Computed values

Crystal	Symmetry	System	Method	Remark	Result
W3NbS8	No. 25	+1.2% uniaxial strain along [001]	PBE+D3(BJ)	-	volume 18 Å³ per atom
PbCa3Se	No. 221	at 1 GPa	PET-OMAD-S (machine-learned potential)	-	shear modulus (Hill average) 23.69 GPa; Young's modulus (Hill average) 58.93 GPa; elastic constant C11 97.00 GPa; elastic constant C12 9.00 GPa; elastic constant C44 15.24 GPa; Poisson's ratio (Hill average) 0.244
TeSe5	No. 5	C2 order with 17% unlike pairs	HSEsol	doubtful: it includes the strain energy of another functional's geometry	energy relative to the C2 order with 33% unlike pairs 2.772 meV/atom
AuCu3Sn4	C2	+0.5% biaxial strain in the (001) plane	PET-MAD-S 1.6 (machine-learned potential)	-	volume 20 Å³ per atom